TiSb2Rh9 in P-3m1 by rev-vdW-DF2 (remark: doubtful: it includes the strain energy of another functional's geometry) => enthalpy of formation -0.24 eV atom⁻¹
MgPtPdGa in Pmmm by HSE06 (remark: doubtful: it includes the strain energy of another functional's geometry) => enthalpy of formation -0.88 eV atom⁻¹
Y2TaVO8 in I-4m2 by r2SCAN => enthalpy of formation -3.39 eV atom⁻¹
Zn5LaP in P4/mmm by r2SCAN => enthalpy of formation 0.02 eV atom⁻¹
ReAg8 in I4/mmm by r2SCAN+rVV10 => enthalpy of formation 0.40 eV atom⁻¹
TaBiSnBaO6 in Cm by PBEsol => enthalpy of formation -2.20 eV atom⁻¹
CuSnP2 in I-42d by HSE06 => enthalpy of formation 0.02 eV atom⁻¹
GaNi6Ta in P-6m2 by HSE06 (remark: doubtful: it includes the strain energy of another functional's geometry) => enthalpy of formation -0.24 eV atom⁻¹
In6P3AsSb2 in P3m1 by SG4 => enthalpy of formation -0.06 eV atom⁻¹
Bi3Pt4Sc4Sb in P-43m by r2SCAN => enthalpy of formation -1.13 eV atom⁻¹
PbFCl-type lanthanum fluoride selenide by mBEEF => enthalpy of formation -3.23 eV atom⁻¹
CuCa3Sr in Pm-3m by HSE06 (remark: doubtful: it includes the strain energy of another functional's geometry) => enthalpy of formation 0.02 eV atom⁻¹
BiMgKBr6 in P312 by PBEsol => enthalpy of formation -1.37 eV atom⁻¹
ordered Mg0.5Hg0.5Se in Cm by SevenNet-0 (machine-learned potential) => enthalpy of formation -0.70 eV atom⁻¹
TlK2RbI4 in P2/m by rSCAN (remark: doubtful: it includes the strain energy of another functional's geometry) => enthalpy of formation -1.57 eV atom⁻¹
In5Mg3Pd4 in P-43m by OFR2 => enthalpy of formation -0.46 eV atom⁻¹
PtRhRuNb in Pmmm by PBEsol => enthalpy of formation -0.52 eV atom⁻¹
SnGaV4C2 in P-6m2 by r2SCAN+SOC => enthalpy of formation -0.49 eV atom⁻¹
Hf3As4 in I-43d by LDA (remark: doubtful: it includes the strain energy of another functional's geometry) => enthalpy of formation -0.86 eV atom⁻¹
Zn2CdS2Se in Imm2 by r2SCAN+D4 => enthalpy of formation -0.91 eV atom⁻¹
Ca2KRbP2 in P4mm by LDA (remark: doubtful: it includes the strain energy of another functional's geometry) => enthalpy of formation -0.83 eV atom⁻¹
LiNa2I3Br6 in C2/m by PBEsol => enthalpy of formation -0.97 eV atom⁻¹
BaAl2PtAu in I4mm by optB88-vdW => enthalpy of formation -0.87 eV atom⁻¹
RbAlPH in P63mc by PBEsol => enthalpy of formation -0.47 eV atom⁻¹
Cu2NaKBr4 in I222 by PET-OMat-S (machine-learned potential) => enthalpy of formation -1.06 eV atom⁻¹
CdMg2I6 in C2/m by vdW-DF3-opt1 (remark: doubtful: it includes the strain energy of another functional's geometry) => enthalpy of formation -1.23 eV atom⁻¹
AgZrIn in P6_3/mmc by PBEsol => enthalpy of formation -0.25 eV atom⁻¹
GaIrRuV in F-43m by r2SCAN => enthalpy of formation -0.52 eV atom⁻¹
GaAgGeSeS3 in P1 by r2SCAN => enthalpy of formation -0.53 eV atom⁻¹
SrTe3 in P4/mbm by r2SCAN (remark: doubtful: the cell's symmetry or starting geometry may have kept it from a lower structure) => enthalpy of formation -0.92 eV atom⁻¹
CuPtMg4Ge2 in P-6m2 by PBEsol => enthalpy of formation -0.31 eV atom⁻¹
CoLaSr in Cmcm by r2SCAN => enthalpy of formation 0.11 eV atom⁻¹